With LAK on r2SCAN geometries, we obtain for an In atom (neighbours O at 2.09, 2.11, 2.12 and 2.22 Å; nearest metal Ga at 3.08 Å; 1.76 Å from the defect) at an O vacancy (charge +1; the missing O was bonded to 1 In and 2 Ga; nearest metals In at 1.8 Å, Ga at 1.8 Å, Ga at 2.8 Å, Ga at 3.2 Å and Zn at 3.6 Å) in low-density amorphous InGaZnO4 (4.75 g/cm³) (remark: not checked against measurements; a learned potential made the glass; the isotropic part lacks core polarization; this form is never the stable one in HSE06) an A_iso(¹¹⁵In) of 1259 MHz, a ¹¹⁵In hyperfine interaction along the principal axis of weakest coupling of 1206 MHz, an A_mid(¹¹⁵In) (hyperfine principal value of intermediate magnitude) of 1212 MHz and a largest-magnitude eigenvalue of the In-115 hyperfine matrix of 1359 MHz.